Formula	Symmetry	Case	Theory	Remark	Result
Ca$_{2}$LaCu(110) surface	#99	7.6 Å slab	HISS+SOC	doubtful: it includes the strain energy of another functional's geometry	surface energy 0.6 J m-2
TiTaNbIr(110) surface	#216	8.9 Å slab	MS-B86bl	-	work function φ 4.3 eV
Co$_{7}$NiB$_{8}$	#6	-	GGA-PBEsol	-	unit-cell edge length a 5.176 Å; lattice parameter b 3.020 Å; c-axis lattice parameter 7.741 Å
IrGaAl$_{4}$(010) surface	#141	8.4 Å slab	OFR2	-	work function φ 4.5 eV
VSn2S4Se2	C2/m	-	BEEF-vdW	doubtful: it includes the strain energy of another functional's geometry	formation energy -0.5 eV atom⁻¹
CaPt$_{2}$(10$\bar{1}$0) surface	#194	9.3 Å slab	r²SCAN	-	surface energy 1.4 J m-2
Y$_{2}$Co$_{4}$GaGe$_{3}$	#21	Sn substitutional on Ge ($\mathrm{Sn_{Ge}}$) (4-fold site), on 1 of 9 sublattice sites	r²SCAN	-	unit-cell edge length a 5.648 Å; lattice parameter b 5.653 Å; c-axis lattice parameter 9.855 Å; average distance from the dopant site to its 4 nearest neighbors 2.526 Å; volume change per atom 1.650 %
ordered Mg$_{0.2}$Cd$_{0.6}$Hg$_{0.2}$O	#8	-	MACE-MPA-0 (machine-learned potential)	doubtful: the cell and its end members may not have kept one structure	ΔE$_{mix}$ vs. I4/m MgCd$_{4}$O$_{5}$ and I4/m MgHg$_{4}$O$_{5}$ 13.80 meV/atom
Y$_{2}$GaTe	#166	Sc substitutional on Y ($\mathrm{Sc_{Y}}$), on 1 of 14 sublattice sites	r²SCAN	-	unit-cell edge length a 4.096 Å; c-axis lattice parameter 22.54 Å; average distance from the dopant site to its 6 nearest neighbors 2.906 Å; volume change per atom -1.193 %
Sr$_{2}$Ca$_{2}$Zn$_{3}$	#166	-	PET-OMat-S (machine-learned potential)	without LO-TO splitting	highest optical phonon frequency at Γ 168 cm-1
CaHg$_{2}$	#191	neutral Hg antisite on the Ca site ($\mathrm{Hg_{Ca}}$), 36-atom supercell	r2SCAN+SOC	-	density of states within about 0.4 eV of the Fermi energy 0.428 states/eV per atom
Hf$_{3}$S$_{3}$Se$_{2}$Te	#8	2D sheet, 1-layer	HSE06+D3	-	avg. NN distance r$_{NN}$ 2.590 Å; out-of-plane distance between the outermost atoms 3.440 Å; unit-cell edge length a 3.718 Å; lattice parameter b 19.28 Å
AcCN2F	P21/m	-	GGA-PBEsol	-	K$_{0}$ 81 GPa
Ti4Co5Cu	P4/mmm	-	EAM (force field)	doubtful: it relaxed to a cell whose proportions differ from the given one's by over 8%	elastic stiffness coefficient c$_{44}$ 91.34 GPa; ν$_{H}$ 0.384
Hf$_{2}$TaSnS$_{8}$	#156	Ti substitutional on Hf ($\mathrm{Ti_{Hf}}$) (site 2 of 2), on 1 of 8 sublattice sites	MS0	doubtful: it includes the strain energy of another functional's geometry	substitution energy E$_{sub}$ 0.7 eV
BaInTaO$_{5}$(010) surface	#15	9.7 Å slab	HSE12s	doubtful: it includes the strain energy of another functional's geometry	surface energy 2.1 J m-2